Calculations on initially bare amorphous Al2O3, after replacing 5.4 O per nm² by S (1.11 nm² cell) with HSE06//r2SCAN+rVV10 (remark: a rebuilt layer, which a real surface needn't reach; one patch of a glass that a learned potential made) yield a ΔE_vac vs. the unmodified surface (referenced to the potential deep in the slab) of 1.22 eV.